Task: estimate the r2SCAN+D4 result for CdCN2 in #166.
Answer: volumetric mass density 4.84 g/cm^3 and formation energy ΔE_cp relative to the most competing phases -34 meV atom⁻¹

Q: What does r2SCAN+D4 give for CuAlBr2Cl2 in #5?
A: The volumetric mass density is 3.39 g/cm^3 and the formation energy ΔE_cp relative to the most competing phases is 22 meV atom⁻¹.

Experiment gives LiInTe2 (tetragonal, I-42d) a density of 4.87 g/cm³.
Task: estimate the r2SCAN+rVV10 result for LiInTe2 in #166.
Answer: volumetric mass density 5.82 g/cm^3, E_coh 2.98 eV/atom and N(E_F) 0.049 per eV per atom

Task: estimate the r2SCAN+rVV10 result for La2IrI in #194.
Answer: volumetric mass density 7.87 g/cm^3, formation energy ΔE_cp relative to the most competing phases -96 meV atom⁻¹, E_coh 5.61 eV/atom and N(E_F) 0.33 per eV per atom

Q: What does DFT (r2SCAN) give for Ga7Zr3N9 in #156?
A: The volumetric mass density is 6.34 g/cm^3, the formation energy ΔE_cp relative to the most competing phases is 54 meV atom⁻¹, the E_coh is 5.18 eV/atom and the N(E_F) is 0.07 per eV per atom.

Task: estimate the r2SCAN+rVV10 result for PdBr2F in #71.
Answer: volumetric mass density 5.47 g/cm^3, formation energy ΔE_cp relative to the most competing phases 6 meV atom⁻¹, E_coh 2.80 eV/atom and N(E_F) 0.35 per eV per atom

Task: estimate the r2SCAN+D4 result for Bi4Cd2O7I2 in #4.
Answer: volumetric mass density 7.65 g/cm^3 and formation energy ΔE_cp relative to the most competing phases 49 meV atom⁻¹

Q: What does r2SCAN+rVV10 give for CsTlCl4 in #88?
A: The volumetric mass density is 3.78 g/cm^3, the formation energy ΔE_cp relative to the most competing phases is 49 meV atom⁻¹ and the E_coh is 2.84 eV/atom.

Task: estimate the DFT (r2SCAN) result for Ac2MgSnO6 in R-3.
Answer: volumetric mass density 8.55 g/cm^3, formation energy ΔE_cp relative to the most competing phases -56 meV atom⁻¹ and E_coh 5.98 eV/atom

Q: What does DFT (r2SCAN) give for double perovskite Sr2ScTaO6 in #14?
A: The volumetric mass density is 6.30 g/cm^3, the formation energy ΔE_cp relative to the most competing phases is -76 meV atom⁻¹ and the E_coh is 6.76 eV/atom.

Q: What does r2SCAN+rVV10 give for Pd2SBr2 in I41/amd?
A: The volumetric mass density is 4.70 g/cm^3, the formation energy ΔE_cp relative to the most competing phases is 62 meV atom⁻¹ and the E_coh is 3.35 eV/atom.

In experiments on HfH2 (I4/mmm), the density is 11.4 g/cm³.
Task: estimate the rev-vdW-DF2 result for epsilon-HfH2.
Answer: volumetric mass density 11.58 g/cm^3, formation energy ΔE_cp relative to the most competing phases -54 meV atom⁻¹ and N(E_F) 0.16 per eV per atom

Q: What does DFT (r2SCAN) give for Ba5TlGe2 in #140?
A: The volumetric mass density is 5.23 g/cm^3, the formation energy ΔE_cp relative to the most competing phases is 25 meV atom⁻¹, the E_coh is 3.09 eV/atom and the N(E_F) is 0.39 per eV per atom.

Q: What does DFT (r2SCAN) give for CaPbTi2O6 in #38?
A: The volumetric mass density is 5.72 g/cm^3 and the E_coh is 6.11 eV/atom.

Q: What does DFT (r2SCAN) give for PtAlSi in #216?
A: The volumetric mass density is 8.52 g/cm^3, the E_coh is 5.44 eV/atom and the N(E_F) is 0.303 per eV per atom.

In the lab, Ag2ZnSnS4 (pirquitasite, I-4) shows a density of 4.822 g/cm³ (calculated from X-ray cell, X-ray diffraction).
Task: estimate the r2SCAN+rVV10 result for Ag2ZnSnS4 in #33.
Answer: volumetric mass density 4.84 g/cm^3, formation energy ΔE_cp relative to the most competing phases 12 meV atom⁻¹ and E_coh 3.46 eV/atom

Task: estimate the r2SCAN+rVV10 result for AlOBr in #45.
Answer: volumetric mass density 3.42 g/cm^3, formation energy ΔE_cp relative to the most competing phases 30 meV atom⁻¹ and E_coh 5.09 eV/atom

In experiments on LiSrH3 (Pm-3m), the density is 2.877 g/cm³ (perovskite, X-ray powder diffraction).
Q: What does DFT-PBEsol give for cubic perovskite LiSrH3?
A: The volumetric mass density is 3.07 g/cm^3.

Task: estimate the r2SCAN+rVV10 result for HgAs2O6 in P-31m.
Answer: volumetric mass density 7.25 g/cm^3, formation energy ΔE_cp relative to the most competing phases -71 meV atom⁻¹ and E_coh 3.87 eV/atom

Task: estimate the DFT (r2SCAN) result for Li2CaTe2 in #164.
Answer: volumetric mass density 3.84 g/cm^3, formation energy ΔE_cp relative to the most competing phases 1 meV atom⁻¹ and E_coh 3.44 eV/atom

Task: estimate the r2SCAN+rVV10 result for InNbO3 in #148.
Answer: volumetric mass density 5.06 g/cm^3, formation energy ΔE_cp relative to the most competing phases 82 meV atom⁻¹ and E_coh 5.90 eV/atom

Task: estimate the DFT (r2SCAN) result for RbInMo2O8 in P-3.
Answer: volumetric mass density 3.88 g/cm^3, formation energy ΔE_cp relative to the most competing phases 7 meV atom⁻¹ and E_coh 5.23 eV/atom

Q: What does r2SCAN+rVV10 give for RbCuBr2 in #84?
A: The volumetric mass density is 3.39 g/cm^3, the formation energy ΔE_cp relative to the most competing phases is 43 meV atom⁻¹ and the E_coh is 3.11 eV/atom.

When NaSbTe2 (cubic, Fm-3m) is measured, the density is 5.24 g/cm³ (X-ray density, metastable, quenched).
Q: What does DFT-PBEsol give for NaSbTe2 in R-3m?
A: The volumetric mass density is 5.38 g/cm^3.

Q: What does DFT (r2SCAN) give for NdCuOTe in #129?
A: The volumetric mass density is 7.36 g/cm^3 and the formation energy ΔE_cp relative to the most competing phases is 22 meV atom⁻¹.

Task: estimate the DFT (r2SCAN) result for LiAlSi in #216.
Answer: volumetric mass density 1.99 g/cm^3 and E_coh 3.53 eV/atom

Task: estimate the DFT (r2SCAN) result for K4TiSiS6 in #8.
Answer: volumetric mass density 2.09 g/cm^3, formation energy ΔE_cp relative to the most competing phases 6 meV atom⁻¹ and E_coh 3.99 eV/atom

Q: What does DFT (r2SCAN) give for Pt2In3Al in Pn-3m?
A: The volumetric mass density is 10.13 g/cm^3, the E_coh is 4.32 eV/atom and the N(E_F) is 0.373 per eV per atom.

In the lab, LuSF (hexagonal β, P63/mmc) shows a density of 6.73 g/cm³ (X-ray density).
Q: What does DFT (r2SCAN) give for LuSF in #62?
A: The volumetric mass density is 7.85 g/cm^3, the formation energy ΔE_cp relative to the most competing phases is 24 meV atom⁻¹ and the E_coh is 5.94 eV/atom.

Task: estimate the DFT (r2SCAN) result for Ho2CrO6 in I41/acd.
Answer: volumetric mass density 7.18 g/cm^3 and formation energy ΔE_cp relative to the most competing phases -11 meV atom⁻¹

Task: estimate the r2SCAN+rVV10 result for BaAuAs in #63.
Answer: volumetric mass density 7.88 g/cm^3, formation energy ΔE_cp relative to the most competing phases 88 meV atom⁻¹ and E_coh 4.03 eV/atom

Q: What does DFT (r2SCAN) give for BaSrLaGaO5 in #46 (non-spin-polarized)?
A: The volumetric mass density is 6.00 g/cm^3 and the E_coh is 5.69 eV/atom.